Computed values

Re3B4 (110) in Cmcm | r²SCAN | work function: 4.8 eV
ZrSiO in P4/nmm, (101) surface | r²SCAN | work function: 4.5 eV